Calculated properties

a near-interface As vacancy at Al2O3 on cation-terminated In0.5Ga0.5As(001) (7.9 Å in from the Al2O3-covered, cation-terminated bottom (001) surface of In0.5Ga0.5As, interface 2, site coordinated to 2 Ga and 2 In) was studied in HISS (remark: one site in one model; one charge is only metastable; the same calculation in HSE06 missed its lab check), where its transition level above valence band of In0.5Ga0.5As (+3/+1) equals -0.15 eV, its transition level above valence band of In0.5Ga0.5As (+2/+1) equals -0.42 eV, its transition level above valence band of In0.5Ga0.5As (+1/0) equals 0.99 eV, its transition level above valence band of In0.5Ga0.5As (+1/-1) equals 0.95 eV and its transition level above valence band of In0.5Ga0.5As (0/-1) equals 0.90 eV.